We ran r2SCAN on orthorhombic TiSi (space group Pnma) and found that its compression modulus is 155 GPa.